HSE06 gives a neutral O vacancy (2-fold site) in RbFeS2O8 in P-3 (36-atom cell) (remark: not the ground state) a calculated widest gap near the Fermi level of 2.683 eV, a calculated gap between filled and empty levels of 2.683 eV, a net spin moment of the cell of 15 μB and a largest spin moment on one atom of 4.202 μB. r²SCAN+SOC gives hexagonal CuYP in P-6m2, #187 a volume of 18 Å³/atom. EAM (force field) gives a (10-11)-oriented hcp nickel surface (d_slab = 3.7 Å) a surface energy of 1.8 J/m2. As measured, Ni (Fm-3m) has a mean surface energy of 2.28 J/m² (crystal-vapor). LDA+U gives a (11-20)-oriented hexagonal CuSmSi surface in P63/mmc, #194 (d_slab = 4.1 Å) a net magnetic moment of 2.1 μB/atom.